Within r²SCAN+D3(BJ)-ATM, a neutral H interstitial in CsH4AlO2F4 (C2/c) (24-atom cell, from the pure elements) is found to have a defect formation enthalpy ΔH$_{f}$ of 2.48 eV.
A neutral Cu-on-Pd antisite (next to 2 Cu, 3 In and 7 Pd) in Pd4CuIn (C2/m) (36-atom cell, from the pure elements) was studied in r2SCAN, where its defect formation enthalpy ΔH$_{f}$ equals 0.27 eV.
Within HSE06, the (11$\bar{2}$0) surface plane of Pd$_{2}$NiGe$_{4}$ (palladium nickel germanide) (R$\bar{3}$m) (t$_{film}$ = 7.7 Å) is found to have an E$_{vac}$ − E$_{F}$ of 4.65 eV.
A sheet of Bi2Te3 (R3m) (1 layer) was studied in rVV10, where its electron effective mass equals 0.08 m_0.
ordered Ga$_{0.2}$Al$_{0.8}$As (I$\bar{4}$m2) was studied in r²SCAN+D4, where its cell volume per atom equals 22.6 Å³/atom.
The (110) surface plane of intermetallic RuIr (I4$_{1}$/amd) (t$_{film}$ = 5.4 Å) was studied in MS-PBEl, where its E$_{vac}$ − E$_{F}$ equals 4.74 eV.
V substituting for Pd in PdAl (P213) (3.12% V) was studied in r2SCAN, where its unit-cell parameter a equals 4.871 angstrom, its average distance from the impurity site to the 13 nearest atoms equals 2.805 angstrom and its relative change in volume per atom equals 0.437 %.
Substitutional Fe on the W site (next to 4 V and 4 W) in intermetallic NbVW$_{2}$ (F$\bar{4}$3m) (25% Fe doping) was studied in PBEsol, where its electronic density of states near the Fermi level (within about 0.4 eV) equals 0.682 states/eV per atom.
Within PBEsol, the (100) surface plane of FeSO$_{4}$ (Pmn2$_{1}$) (t$_{film}$ = 5.9 Å) (remark: not the ground state; doubtful: the result may have an error that comes from the set-up or the analysis) is found to have a maximum site-projected spin moment of 3.364 μB.
Within HSE06, substitutional Se on the N site in CN (Pnnm) (1-in-32 replacement) is found to have a calculated width of the largest electronic gap close to E$_{F}$ of 2.366 eV, a calculated E$_{LUMO}$ − E$_{HOMO}$ of 2.366 eV, a total magnetization of the cell of 1 μB and a maximum site-projected spin moment of 0.341 μB.
Within r2SCAN, intermetallic CaCu$_{4}$Zn$_{2}$ (I4/mmm) is found to have an E$_{f}$ of -0.13 eV/atom.
The (001) surface plane of CsHg$_{2}$GaSe$_{4}$ (cesium mercury gallium selenide) (I222) (t$_{film}$ = 4.6 Å) was studied in HSE06, where its mean nearest-neighbour distance equals 2.612 angstrom, its z$_{max}$ − z$_{min}$ of the slab's atomic positions equals 3.162 angstrom and its minimum interatomic distance equals 2.444 angstrom.
La4SbSe2S (Imma) was studied in r2SCAN, where its electronic density of states near the Fermi level (within about 0.4 eV) equals 0.519 states/eV per atom.
Within PBEsol, substitutional Ni on the Cu site in intermetallic IrCuIn$_{4}$ (Fmmm) (1-in-4 replacement) is found to have an energy of substitution of -0.34 eV.
Sn substituting for Pb in LaPdPb (P31m) (1 in 9) was studied in r2SCAN, where its electronic density of states near the Fermi level (within about 0.4 eV) equals 0.394 states/eV per atom.
Within r2SCAN, intermetallic TiPd$_{2}$ (I4/mmm) is found to have an electronic density of states near the Fermi level (within about 0.4 eV) of 0.596 states/eV per atom.
Substitutional Ga on the Ge site in Li$_{2}$BaCd$_{2}$Ge$_{2}$ (lithium barium cadmium germanide) (R$\bar{3}$m) (1-in-8 replacement) was studied in MS-B86bl (remark: doubtful: it includes the strain energy of another functional's geometry), where its energy of substitution equals 0.43 eV.
Substitutional Sc on the Mg site (4-fold site) in Mg$_{3}$BN$_{3}$ (P4/mmm) (1-in-24 replacement) was studied in HSE06, where its energy of substitution equals -1.58 eV.
The (001) surface of BaCu2HfSe4 (I222) (4.2 Å film) was studied in HISS, where its calculated VBM–CBM gap equals 3.54 eV.
Within HSE03, intermetallic FePd$_{2}$Ni$_{6}$ (C2/m) is found to have an electronic density of states near the Fermi level (within about 0.2 eV) of 0.337 states/eV per atom, a spin polarization ratio near the Fermi energy of -34.71 % and a maximum site-projected spin moment of 3.552 μB.
Within r2SCAN, a neutral N-site vacancy (site 3 of 4) in Hf$_{3}$Zr$_{3}$Nb$_{2}$N$_{8}$ (hafnium zirconium niobium nitride) (C2/m) (supercell size: 48 atoms) is found to have an average outward displacement of the defect's nearest neighbors of 0.038 angstrom and a maximum host-atom displacement of 0.127 angstrom.
Substitutional Bi on the Se site in AgSe$_{2}$NbO$_{7}$ (Cmcm) (1-in-8 replacement) was studied in r²SCAN+D3(BJ), where its energy of substitution equals -0.84 eV.
A neutral Zn-site vacancy (site 3 of 6) in MgZn$_{6}$S$_{7}$ (magnesium zinc sulfide) (R3m) (supercell size: 42 atoms) was studied in PBEsol (remark: doubtful), where its total magnetization of the cell equals 0.166 μB and its maximum site-projected spin moment equals 0.032 μB.
The (0001) surface plane of intermetallic Ir$_{2}$CoAl$_{4}$ (R$\bar{3}$m) (t$_{film}$ = 19.9 Å) was studied in WC (remark: doubtful: it includes the strain energy of another functional's geometry), where its surface formation energy equals 1.62 J/m^2.